First-principles data

DFT (PBE) predicts that SmNi2Zn [Pmma] has an energy of formation of -0.40 eV/atom.
hybrid DFT (HSE06) predicts that CsCuTe$_4$ [No. 19] has a calculated least direct gap of 1.05 eV.
DFT (r2SCAN) gives InGaF6 [R-3] a volume of 13.0 Å³/atom.
r2SCAN+U predicts that F$_6$FeMg [No. 2] has a capacity on filling it with Li of 133 mAh/g and a mean voltage of filling it with Li of 6.42 V.
DFT (r2SCAN) predicts that CuF$_2$O$_2$Sr$_2$ [No. 139] has a bulk modulus of 103 GPa.
r2SCAN+U gives F$_6$InKNi [No. 33] an energy of formation of -2.73 eV/atom.
DFT (r2SCAN) gives Au$_3$Ga$_4$Gd$_2$Ir [No. 115] a shear modulus of 35 GPa and a Young's modulus of 97 GPa.
DFT (PBEsol) gives Ti4Nb9 [I4/m] a volume of 17.2 Å³/atom.
r2SCAN+rVV10 predicts that Cl$_6$Cs$_2$CuGa [No. 44] has a volume of 25.8 Å³/atom.
DFT (r2SCAN) predicts that CsOs$_2$P$_2$ [No. 139] (NM calculation) has a density of 8.38 g/cm³, a cohesive energy of 5.21 eV/atom and a states at Fermi level of 0.49 per eV per atom.
DFT (r2SCAN) gives Al$_2$B$_4$Ca$_2$O$_{11}$ [No. 2] an energy of formation of -2.95 eV/atom.
r2SCAN+D4 gives TeClF5 [Pmn21] a density of 3.33 g/cm³.
DFT (PBE) gives O$_6$RbSbTe [No. 74] a calculated band gap of 0.79 eV.
r2SCAN+U gives F$_6$FeLi [No. 102] a calculated band gap of 2.23 eV.
DFT (r2SCAN) predicts that FeK$_2$O$_4$Si [No. 7] has a largest atomic moment of 3.27 μB, a magnetisation of 0.00 T and a lead of parallel spins over the best other order of -1 meV per magnetic atom.
r2SCAN+U gives Br$_3$Cl$_3$FeMn$_2$ [No. 31] a density of 3.88 g/cm³ and an energy above competing phases of 45 meV/atom.
DFT (PBEsol) gives Cs3CoS3 [C2/m] a net moment of 0.00 μB/atom.
DFT (r2SCAN) predicts that As$_7$Nb$_3$ [No. 229] has a largest atomic moment of 0.19 μB, a magnetisation of 0.08 T, a size of the spin polarisation at Fermi level of 6 % and a lead of parallel spins over the best other order of 5 meV per magnetic atom.
DFT (r2SCAN) gives Cs4CaCr3I12 [Im-3] a density of 4.57 g/cm³, an energy above competing phases of 28 meV/atom and a cohesive energy of 2.78 eV/atom.
hybrid DFT (HSE06) predicts that Cs2BaCl4 [I-42d] has a calculated band gap of 6.47 eV.
DFT (r2SCAN) predicts that Li$_4$NaO$_5$Ta [No. 12] has a bulk modulus of 96 GPa.
DFT (r2SCAN) predicts that CsH$_2$Tl [No. 63] has a volume of 27.2 Å³/atom.
DFT (r2SCAN) gives Ti3VO8 [C222] an energy of formation of -3.12 eV/atom.
the Hubbard-I limit (on PBEsol, with multiplets scaled as the lanthanides' are) predicts that Am$_2$Mo$_3$Si$_4$ [No. 14] has a f ion's valence in the Hubbard-I limit of 3 and an energy to bring an electron from the filled bands into the f shell, in the Hubbard-I limit of 2.2 eV.